Calculated properties

formula  space group  case  method  remark  result
Nb$_{2}$C (diniobium carbide)  -  thin film exposing the (010) face, thickness ≈ 8 Å  HSE06  doubtful: this k-mesh is coarse for a metal  work function 3.20 eV
Fe$_{2}$C (diiron carbide)  Pbcm, orthorhombic  (0 1 0) face, slab thickness = 4.9 Å  PBEsol  -  work function 5.10 eV
GaIn$_{6}$PAs$_{6}$  Cm, monoclinic  As-site Si ($\mathrm{Si_{As}}$) (site 2 of 6), 1 out of 18  r2SCAN  -  lattice constant a 7.365 Å; lattice constant b 4.254 Å; lattice constant c 24.46 Å; mean distance from the doped site to its 4 nearest neighbours 2.560 Å; change in volume per atom -0.188 %
Al$_{4}$Ga$_{3}$P$_{6}$As  R3m, rhombohedral  neutral Cu interstitial ($\mathrm{Cu_{i}}$), supercell of 56 atoms  r2SCAN  -  largest shift of a host atom 0.069 Å
HfTi9Ge6  P312  As substituting for Ge, 1 in 12  r2SCAN  -  lattice constant a 7.589 Å; lattice constant c 5.261 Å; mean distance from the doped site to its 11 nearest neighbours 2.786 Å; change in volume per atom -0.137 %
Ta$_{2}$Hf$_{2}$C$_{3}$  R3m, rhombohedral  (11$\bar{2}$0) face, slab thickness = 6.4 Å  r2SCAN  -  mean distance to the nearest neighbour 2.100 Å; distance between the film's outermost nuclei 4.984 Å; shortest distance between two atoms 2.020 Å
AgGe2As3  Cc  (010) surface, 6.1 Å film  HSE06  -  theoretical band gap 0.00 eV
AlZr$_{3}$S  Cmcm, orthorhombic  neutral Al antisite on the Zr site ($\mathrm{Al_{Zr}}$) (15-fold site), 30-atom supercell, elemental reference states  optB88-vdW  doubtful: it includes the strain energy of another functional's geometry  defect formation energy 1.56 eV
AlCdLa$_{3}$S$_{7}$  P6$_{3}$, hexagonal  neutral vacancy on the S sublattice ($\mathrm{V_{S}}$) (site 1 of 3), supercell of 24 atoms  DD-PBE0  -  theoretical widest gap near the Fermi level 2.134 eV; theoretical gap between filled and empty levels 2.134 eV
ZnCd3SSeTe2  Pm  -  SevenNet-l3i5 (machine-learned potential)  -  energy of formation -0.53 eV per atom
PdWV  P4/nmm, tetragonal  -  vdW-DF2  -  theoretical band gap 0.00 eV
PtV$_{8}$  -  thin film exposing the (101) face, film thickness ~11 Å, {310}-oriented with respect to the parent cubic axes  r2SCAN  -  density of states within about 0.2 eV of the Fermi level 1.022 states/eV per atom
Al$_{4}$ScY$_{3}$O$_{12}$  Pm, monoclinic  -  HSE06  -  bulk modulus 215 GPa
Al$_{6}$Zn$_{2}$Ni  P$\bar{6}$2m, hexagonal  (10$\bar{1}$0) face, slab thickness = 17.9 Å  HSE06  -  theoretical band gap 0.00 eV
Sn$_{5}$Si$_{3}$C$_{4}$Ge$_{4}$  Cm, monoclinic  -  r2SCAN  -  energy of formation 0.37 eV per atom
In7GaSe8  R3m  sheet, 2 layers  rev-vdW-DF2  doubtful  electron affinity 4.86 eV